We ran HSE06-D3(BJ)//r²SCAN+rVV10 on the reaction O-H* + Ru(EtCp)2 → O-Ru(EtCp)* + EtCpH (Ru(EtCp)2 = bis(ethylcyclopentadienyl)ruthenium) at a full inhibitor layer of aniline (bound by aniline + OH* → C6H6N* + H2O; 4.3 per nm²), less one molecule per cell, on amorphous InGaZnO$_{4}$ surface bearing 6.9 OH groups per nm² (1.16 nm² surface unit cell) (remark: not checked against measurements; a spectator ligand has slipped on or left its metal; from a constrained structure, not a true saddle; one patch of a glass that a learned potential made; the slab has a lower form) and found that its apparent barrier (transition state vs. separated reactants) is 3.00 eV and its shift of the transition-state energy by the inhibitor, inhibited less uninhibited surface, each at its best site is 2.28 eV. We ran r²SCAN+rVV10 on the reaction Ru(tmm)(CO)3 → Ru(tmm)(CO)2* + CO (Ru(tmm)(CO)3 = tricarbonyl(trimethylenemethane)ruthenium) at a full inhibitor layer of (3-aminopropyl)triethoxysilane (bound by APTES + H* → SiC7H18NO2* + C2H6O; 0.7 per nm²) on methylated amorphous SiO2 (a model of SiOCH), with 2.8 Si-CH3 and 1.4 OH per nm² (1.45 nm² cell) (remark: one patch of a glass that a learned potential made; the slab may have a lower form) and found that its interatomic distance between the reacting ruthenium and oxygen atoms at the transition state is 2.91 Å and its interatomic distance between the reacting ruthenium and carbon atoms at the transition state is 3.05 Å. When the reaction WF6 → WF5* + F* at a full inhibitor layer of butanethiol (bound by BuSH → C4H9S* + ½ H2; 6.1 per nm²), less one molecule per cell, on clean W(110) surface (1.48 nm² surface unit cell) is calculated with r²SCAN+rVV10 (remark: the inhibitors move aside, over an unknown barrier; the reference layer relaxed to a lower form), the transition-state W-F distance of the reacting pairs, shorter of the two is 2.25 Å, the longer reacting W-F distance at the transition state is 2.64 Å and the r‡(W–W) of the reacting pair is 3.21 Å. When the reaction HfCpCl3 → Hf(C5H5)Cl2* + Cl* (HfCpCl3 = trichloro(cyclopentadienyl)hafnium) at a full inhibitor layer of acetic acid (bound by AcOH → C2H3O2* + ½ H2; 6.7 per nm²) on clean Cu(111) surface (1.48 nm² surface unit cell) is calculated with r²SCAN+rVV10 (remark: an unconfirmed saddle; the inhibitors move aside, over an unknown barrier), the Bader charge of the reacting Hf atom at the transition state is 2.45 e and the Bader charge of the reacting Cl atom at the transition state is -0.59 e. We ran transition-state theory on optB88-vdW//r²SCAN+rVV10 on the reaction Ru(dmpd)* + H2 → RuH(dmpd)* + H* (with that H on an atom that held the fragment) on a-Ta$_{2}$O$_{5}$ (4.7 OH nm⁻²) bearing O-Ru(dmpd)* from O-H* + Ru(dmpd)2 → O-Ru(dmpd)* + Hdmpd (surface cell area 1.27 nm², p = 10 Pa) (remark: not checked against measurements; a lower path may exist; an unconfirmed saddle; one patch of a glass that a learned potential made; the adsorbed and transition states count from slightly different forms of the surface; the precursor's own reaction is doubtful; the slab has a lower form; with estimated vibrations) and found that its log10 of the first-order rate constant for reaction of the adsorbed species, in s⁻¹, at 250 °C is 1.4. When the reaction O-H* + MoO2Cl2 → O-MoO2Cl* + HCl at a full inhibitor layer of bis(dimethylamino)dimethylsilane (bound by SiMe2(NMe2)2 + H* → SiC4H12N* + C2H7N; 1.7 per nm²), less one molecule per cell, on amorphous HfO$_{2}$ surface bearing 6.7 OH groups per nm² (1.19 nm² surface unit cell) is calculated with optB88-vdW//r²SCAN+rVV10 (remark: not checked against measurements; one patch of a glass that a learned potential made), the reaction energy with the products still adsorbed, referenced to the separated reactants is -1.14 eV and the reaction energy from the separated reactants to the separated products is -0.57 eV. We ran transition-state theory on optB88-vdW//r²SCAN+rVV10 on H2 adsorbed on a full inhibitor layer of 2,2,6,6-tetramethyl-3,5-heptanedione (enol) (bound by Hthd + OH* → C11H19O2* + H2O; 1.8 per nm²) on amorphous Al$_{2}$O$_{3}$ surface bearing 7.2 OH groups per nm² (1.11 nm² surface unit cell) (remark: r2SCAN+rVV10 missed its lab check on layers' densities and losses; one patch of a glass that a learned potential made; the slab has a lower form) and found that its log10(k$_{des}$/s⁻¹) for molecular desorption at 150 °C is 12.9. When the reaction N-H* + HfCp(NMe2)3 → N-Hf(C5H5)(NMe2)2* + HNMe2 (HfCp(NMe2)3 = (cyclopentadienyl)tris(dimethylamido)hafnium) on TiN(111), with a full layer of NH in the places of the next N (0.93 nm² cell, gas at 10 Pa) is calculated with transition-state theory on rev-vdW-DF2//r²SCAN+rVV10 (remark: this method missed its lab check on sticking probabilities; a higher saddle may lie on the way; crowded by its periodic images; the saddle covers only part of the step), the Arrhenius activation energy of the surface reaction starting from the adsorbed state at 250 °C is 1.79 eV, the log10 of the first-order rate constant for reaction of the adsorbed species, in s⁻¹, at 250 °C is -7.3, the log10(k_−1/s⁻¹) for the reverse step at 250 °C is 9.4 and the log10 γ (γ = reaction probability per collision) at 250 °C is -19.9. We ran transition-state theory on rev-vdW-DF2//r²SCAN+rVV10 on Co(CO)3(NO) adsorbed on a full inhibitor layer of (dimethylamino)trimethylsilane (bound by SiMe3(NMe2) → SiC5H14N* + ½ H2; 1.9 per nm²), less one molecule per cell, on clean Ru(0001) surface (1.57 nm² surface unit cell) (remark: not checked against measurements; with estimated vibrations) and found that its Arrhenius activation energy E$_{a}$,des for desorption of the intact molecule, T = 250 °C is 3.30 eV, its log10(k$_{des}$/s⁻¹) for molecular desorption at 150 °C is -19.7, its log10(k$_{des}$/s⁻¹) for molecular desorption at 250 °C is -12.2 and its log10(k$_{des}$/s⁻¹) for molecular desorption at 350 °C is -7.1. When tetrakis(dimethylamido)hafnium adsorbed on a full inhibitor layer of butylphosphonic acid (bound by BuPO3H2 + OH* → PC4H10O3* + H2O; 1.4 per nm²) on model native oxide of W: a-WO$_{3}$, 4.1 OH nm⁻² (1.46 nm² surface unit cell) is calculated with HSE06-D3(BJ)//r²SCAN+rVV10 (remark: not checked against measurements; one patch of a glass that a learned potential made), the adsorption energy for molecular (undissociated) adsorption, negative if favourable is -1.15 eV. We ran transition-state theory on r²SCAN+rVV10 on the reaction Si-H* + Ru(tmm)(CO)3 → Si-Ru(CO)3(tmm·H)* (Ru(tmm)(CO)3 = tricarbonyl(trimethylenemethane)ruthenium) on Si(100)-(2×1) with one Si–NH$_{2}$ and one Si–H per dimer and all Si–NH$_{2}$ sites along the same edge of the row (surface cell area 1.18 nm², p = 10 Pa) (remark: this method missed its lab check on sticking probabilities; from a constrained structure, not a true saddle; the product can fall back, so it assumes a further step that takes 1 s; with estimated vibrations) and found that its common logarithm of the net per-site reaction rate in s⁻¹ at 150 °C, competition from other reactions ignored is -16.3, its common logarithm of the net per-site reaction rate in s⁻¹ at 250 °C, competition from other reactions ignored is -13.5, its common logarithm of the net per-site reaction rate in s⁻¹ at 350 °C, competition from other reactions ignored is -11.5 and its common logarithm of the net per-site reaction rate in s⁻¹ at 450 °C, competition from other reactions ignored is -10.7. We ran rev-vdW-DF2//r²SCAN+rVV10 on tetrakis(ethylmethylamido)hafnium adsorbed on clean NiAl(110) surface (0.92 nm² surface unit cell) (remark: not checked against measurements; crowded by its periodic images) and found that its adsorption energy for molecular (undissociated) adsorption, negative if favourable is -1.97 eV. When bis(cyclopentadienyl)ruthenium adsorbed on hydroxylated rutile SnO$_{2}$(110) (4.7 terminal and 4.7 bridging OH per nm²) (1.29 nm² surface unit cell) is calculated with transition-state theory on HSE06-D3(BJ)//r²SCAN+rVV10 (remark: not checked against measurements; an electron probably moves on adsorption; sensitive to the slab's thickness), the Arrhenius activation energy E$_{a}$,des for desorption of the intact molecule, T = 250 °C is 0.61 eV, the log10(k$_{des}$/s⁻¹) for molecular desorption at 150 °C is 9.1, the log10(k$_{des}$/s⁻¹) for molecular desorption at 250 °C is 10.5, the log10(k$_{des}$/s⁻¹) for molecular desorption at 350 °C is 11.5 and the log10(k$_{des}$/s⁻¹) for molecular desorption at 450 °C is 12.1. When the reaction PH2(tBu) → PH(tBu)* + H* (PH2(tBu) = (tert-butyl)phosphine) on dimerized (100) face of Si$_{0.5}$Ge$_{0.5}$ (2×1 reconstruction, every dimer atom singly Cl-terminated) (1.22 nm² surface unit cell) is calculated with rev-vdW-DF2//r²SCAN+rVV10 (remark: r2SCAN+rVV10 missed its lab check on barriers; a lower, reacted state exists; one random arrangement of the alloy), the activation barrier from the adsorbed state is 1.05 eV. When the reaction hexyne → C6H10* (in which its C bonds to the surface's O; hexyne = 3-hexyne) on amorphous-like RuO$_{2}$ layer on Ru(0001) with 3.8 surface OH per nm² (modelling Ru's native oxide) (surface cell area 1.57 nm², p = 10 Pa) is calculated with transition-state theory on rev-vdW-DF2//r²SCAN+rVV10 (remark: this method missed its lab check on sticking probabilities; its electronic state is in doubt; one patch of a glass that a learned potential made; with estimated vibrations), the log10 of the first-order rate constant for reaction of the adsorbed species, in s⁻¹, at 250 °C is 6.2. When the reaction Hf(NMe2)4 → Hf(NMe2)3* + NMe2* (Hf(NMe2)4 = tetrakis(dimethylamido)hafnium) at a full inhibitor layer of aniline (bound by aniline → C6H6N* + H*; 2.7 per nm²) on bare NiSi(010), in the setting Pnma, whose b is the shortest axis (1.13 nm² cell) is calculated with r²SCAN+rVV10 (remark: not checked against measurements; the slab has a lower form), the reaction energy with the products still adsorbed, referenced to the separated reactants is 1.38 eV. When bis(acetylacetonato)dicarbonylruthenium adsorbed on bare Mo(110) (1.54 nm² cell) is calculated with transition-state theory on optB88-vdW//r²SCAN+rVV10 (remark: not checked against measurements; the adsorbed molecule has a nearly broken bond), the Arrhenius activation energy E$_{a}$,des for desorption of the intact molecule, T = 250 °C is 4.84 eV, the log10(k$_{des}$/s⁻¹) for molecular desorption at 150 °C is -36.1, the log10(k$_{des}$/s⁻¹) for molecular desorption at 250 °C is -25.1, the log10(k$_{des}$/s⁻¹) for molecular desorption at 350 °C is -17.6 and the log10(k$_{des}$/s⁻¹) for molecular desorption at 450 °C is -12.3. We ran transition-state theory on optB88-vdW//r²SCAN+rVV10 on the reaction Ru(PhEt)* + H2 → RuH(PhEt)* + H* (with that H on an atom that held the fragment) on amorphous MoO3 with 4.1 OH per nm² (a model of molybdenum's native oxide), carrying the product of Ru(PhEt)(Et-chd) → Ru(PhEt)* + Et-chd (1.46 nm² cell, gas at 10 Pa) (remark: not checked against measurements; a lower path may exist; a structure isn't fully relaxed; from a constrained structure, not a true saddle; includes a rearrangement of the surface; its electronic state is in doubt; one patch of a glass that a learned potential made; the precursor's own reaction is doubtful; the product can fall back, so it assumes a further step that takes 1 s; with estimated vibrations) and found that its common logarithm of the net per-site reaction rate in s⁻¹ at 150 °C, competition from other reactions ignored is -12.4, its common logarithm of the net per-site reaction rate in s⁻¹ at 250 °C, competition from other reactions ignored is -12.0, its common logarithm of the net per-site reaction rate in s⁻¹ at 350 °C, competition from other reactions ignored is -11.7 and its common logarithm of the net per-site reaction rate in s⁻¹ at 450 °C, competition from other reactions ignored is -11.4. When the reaction Hf(NMe2)4 → Hf(NMe2)3* + NMe2* (Hf(NMe2)4 = tetrakis(dimethylamido)hafnium) at a full inhibitor layer of aniline (bound by aniline → C6H6N* + H*; 3.6 per nm²) on bare CoSi$_{2}$(111) with the surface stacking sequence Si/Co/Si (surface cell area 1.10 nm², p = 10 Pa) is calculated with transition-state theory on rev-vdW-DF2//r²SCAN+rVV10 (remark: not checked against measurements; a surface atom is drawn up, over an unknown barrier; from a constrained structure, not a true saddle; the final products' energy is unknown; with estimated vibrations), the common logarithm of the net per-site reaction rate in s⁻¹ at 150 °C, competition from other reactions ignored is -47.1, the common logarithm of the net per-site reaction rate in s⁻¹ at 250 °C, competition from other reactions ignored is -39.6 and the common logarithm of the net per-site reaction rate in s⁻¹ at 350 °C, competition from other reactions ignored is -34.5. We ran rev-vdW-DF2//r²SCAN+rVV10 on the reaction Mo(CO)3(cht·H)* + H2 → MoH(CO)3(cht·H)* + H* (with that H on an atom that held the fragment) on a-TiO2:OH (4.1 per nm²) with O-Mo(CO)3(cht·H)* from the O-H* + Mo(cht)(CO)3 step (supercell area of 1.46 nm²) (remark: not checked against measurements; a higher saddle may lie on the way; one patch of a glass that a learned potential made) and found that its activation barrier from the adsorbed state is 1.12 eV and its apparent barrier (transition state vs. separated reactants) is 1.04 eV. We ran ωB97M-V//r²SCAN+rVV10 on the reaction Ru(tmm)(CO)3 → RuC7H6O3* (in which the surface's O-H bond parts; Ru(tmm)(CO)3 = tricarbonyl(trimethylenemethane)ruthenium) at a full inhibitor layer of aniline (bound by aniline + OH* → C6H6N* + H2O; 3.3 per nm²) on hydroxylated hexagonal La2O3(0001), with 10.0 OH per nm² (1.20 nm² cell) (remark: not checked against measurements; the inhibitors move aside, over an unknown barrier; the slab has a lower form; the surface has many forms, and lower ones may exist) and found that its apparent barrier (transition state vs. separated reactants) is 1.20 eV, its activation barrier from the adsorbed state is 1.98 eV and its shift of the transition-state energy by the inhibitor, inhibited less uninhibited surface, each at its best site is 1.21 eV. We ran optB88-vdW//r²SCAN+rVV10 on the reaction Ru(EtCp)* + H2 → RuH* + EtCpH on hydroxylated monoclinic ZrO2(-111), with 4.5 bridging OH per nm², carrying the product of O-H* + Ru(EtCp)(dmpd) → O-Ru(EtCp)* + Hdmpd (1.33 nm² surface unit cell) (remark: not checked against measurements) and found that its reaction energy from the separated reactants to the separated products is 2.79 eV. We ran r²SCAN+rVV10 on the reaction HfCl4 → HfCl3* + Cl* on H-terminated Ge(100)-(2×1), one H per surface dimer atom (1.28 nm² surface unit cell) and found that its d(Hf–Ge) of the new bond in the product is 2.60 Å and its d(Cl–Ge) of the new bond in the product is 2.18 Å. When the reaction CCTBA → Co2(CO)5(C6H10)* + CO (CCTBA = dicobalt hexacarbonyl tert-butylacetylene) on amorphous Si3N4 with 4.3 NH2 and 4.3 NH per nm² (1.16 nm² cell) is calculated with ωB97M-V//r²SCAN+rVV10 (remark: r2SCAN+rVV10 missed its lab check on barriers; its edge-sharing tetrahedra may be unusually reactive; its electronic state is in doubt; one patch of a glass that a learned potential made; the reference surface relaxed to a lower form; the slab has a lower form), the apparent barrier (transition state vs. separated reactants) is 0.23 eV.